Computed values

Task: estimate the HSE06 result for Be$_{22}$CuBSe$_{24}$ [P$\bar{4}$2m, #111].
Answer: ρ 4.40 g cm⁻³ and energy relative to competing phases 7 meV per atom

Task: estimate the r²SCAN+rVV10 result for Sn$_{2}$In$_{2}$Mg$_{7}$Cs$_{4}$Sb$_{12}$ [P23, #195].
Answer: ρ 4.68 g cm⁻³, atomisation energy per atom 2.69 eV atom⁻¹ and total DOS at the Fermi energy 0.045 per eV per atom

Q: What does r2SCAN give for IrLu$_{6}$O$_{12}$ [R$\bar{3}$, #148]?
A: The ρ is 9.85 g cm⁻³, the energy relative to competing phases is -32 meV per atom and the atomisation energy per atom is 6.77 eV atom⁻¹.

Q: What does r²SCAN+U give for HfV3O9 [Cc]?
A: The ρ is 3.61 g cm⁻³ and the energy relative to competing phases is 51 meV per atom.

Q: What does r²SCAN+rVV10 give for Re$_{12}$Tl$_{3}$Rb$_{6}$Cs$_{3}$Te$_{29}$Se [R3, #146]?
A: The ρ is 6.45 g cm⁻³, the energy relative to competing phases is 33 meV per atom and the atomisation energy per atom is 3.91 eV atom⁻¹.

Task: estimate the r²SCAN+rVV10 result for ordered Mg$_{0.4}$Cd$_{0.6}$Se [I$\bar{4}$m2, #119].
Answer: ρ 4.73 g cm⁻³, energy relative to competing phases 10 meV per atom and atomisation energy per atom 3.12 eV atom⁻¹

Q: What does r2SCAN give for V$_{3}$Nb$_{5}$Ba$_{2}$O$_{12}$ [Cmmm, #65]?
A: The ρ is 6.64 g cm⁻³, the energy relative to competing phases is 16 meV per atom, the atomisation energy per atom is 6.49 eV atom⁻¹ and the total DOS at the Fermi energy is 0.21 per eV per atom.

Q: What does r2SCAN give for Al$_{3}$Sc$_{2}$Nd$_{3}$O$_{12}$ [Ia$\bar{3}$d, #230]?
A: The ρ is 5.30 g cm⁻³ and the energy relative to competing phases is 6 meV per atom.

Task: estimate the r2SCAN result for Li$_{3}$BC$_{2}$ [C2/m, #12].
Answer: ρ 1.61 g cm⁻³, energy relative to competing phases 66 meV per atom, atomisation energy per atom 4.55 eV atom⁻¹ and total DOS at the Fermi energy 0.13 per eV per atom

Task: estimate the r²SCAN+U result for V$_{5}$Ta$_{3}$O$_{15}$ [P$\bar{1}$, #2].
Answer: ρ 6.80 g cm⁻³ and energy relative to competing phases 28 meV per atom

Task: estimate the r2SCAN result for divanadium hydride (V$_{2}$H) [C2/m, #12].
Answer: ρ 5.96 g cm⁻³, energy relative to competing phases 9 meV per atom and total DOS at the Fermi energy 0.72 per eV per atom

Q: What does vdW-DF3-opt2 give for InY$_{2}$Te$_{4}$ [P$\bar{3}$m1, #164] (treated as non-magnetic)?
A: The ρ is 5.72 g cm⁻³ and the total DOS at the Fermi energy is 0.59 per eV per atom.